Calculated properties

## B_i migration along the (101) twin boundary of C54-phase TiSi$_2$, taking a as the shortest and c as the longest cell axis
GGA-PBEsol results
remark: not checked against measurements
E$_m$ along [010]: 1.96 eV
E$_m$ along [$\bar{1}$01]: 1.77 eV
minimum migration barrier over directions, relative to the bulk value: 0.02 eV
migration barrier in the easiest direction minus the bulk's, plus the segregation energy: 0.22 eV

## HfO2 (space group Pca21), Si on Hf's site next to a vacancy of O, charge +1, spin 1/2, on the O site with 4 Hf at a mean 2.18 Å, about C1 symmetry, nucleus: Si with 5 O at 1.74 to 1.86 Å, part of the defect, 3.77 Å from the atom with the most spin
r2SCAN on HSE06 geometries results
remark: the electron may be partly the host's own; the isotropic part lacks core polarization
²⁹Si a$_{iso}$: -7.09 MHz
axial spin-dipolar term b of the ²⁹Si A-tensor (A∥ = a$_{iso}$ + 2b): -0.39 MHz